DFT results

We ran DD-r2SCAN on Se substituting for N (Se_{N}) in β-Si3N4 (P63/m) (3-coordinate N site, mean N–Si bond length 1.74 Å, spin-only moments 1 μB (charge -2) and 0 μB (charge -3)) (remark: it has rearranged away from the named sites; one charge is never the lowest (negative U)) and found that its mass-weighted displacement ΔQ between charge states -2 and -3 is 7.10 amu^½ Å and its maximum atomic displacement between charge states -2 and -3 is 0.61 angstrom.

We ran HISS on Bi substituting for Hf (Bi_{Hf}) in monoclinic HfO2 (μ_tot(q = 0) = 1 μB, μ_tot(q = -1) = 0 μB) (remark: one charge is never the lowest (negative U)) and found that its mass-weighted displacement ΔQ between charge states 0 and -1 is 1.51 amu^½ Å and its maximum atomic displacement between charge states 0 and -1 is 0.14 angstrom.

When interstitial Mo in 4H-SiC (P63mc) (net spin 3 μB at charge +3 and 2 μB at charge +2) is calculated with HSE06 hybrid DFT (remark: the spin is unsure), the mass-weighted displacement ΔQ between charge states +3 and +2 is 0.95 amu^½ Å and the maximum atomic displacement between charge states +3 and +2 is 0.07 angstrom.

We ran HSE06 hybrid DFT on an interstitial H atom (H_{i}) in α-quartz SiO2 (μ_tot(q = +1) = 0 μB, μ_tot(q = 0) = 1 μB) (remark: one charge is never the lowest (negative U)) and found that its mass-weighted displacement ΔQ between charge states +1 and 0 is 4.31 amu^½ Å and its maximum atomic displacement between charge states +1 and 0 is 1.53 angstrom.

When Re on Ga's site in wurtzite GaN (P63mc) (net spin 2 μB at charge +2 and 1 μB at charge +1) is calculated with DD-r2SCAN, the mass-weighted displacement ΔQ between charge states +2 and +1 is 2.06 amu^½ Å and the maximum atomic displacement between charge states +2 and +1 is 0.12 angstrom.

When interstitially incorporated H close to where the HfO2/SiO2 stack meets a strained Si0.5Ge0.5(001) layer pseudomorphic to Si (0.3 Å into the Si0.5Ge0.5 from interface 1, the upper (001) face of Si0.5Ge0.5 against SiO2, bonded to 1 Ge + 1 Si at charge +1, bonded to 1 Si at charge -1) is calculated with HSE06 hybrid DFT (remark: one site in one model; this method missed its lab check; includes rebonding), the mass-weighted displacement ΔQ between charge states +1 and -1 is 10.6 amu^½ Å.

When a monovacancy neighboring an interstitial F atom (Va_{Si}–F_{i}) in diamond cubic Si (μ_tot(q = +1) = 0 μB, μ_tot(q = 0) = 1 μB) is calculated with r2SCAN meta-GGA, the mass-weighted displacement ΔQ between charge states +1 and 0 is 4.20 amu^½ Å and the maximum atomic displacement between charge states +1 and 0 is 0.41 angstrom.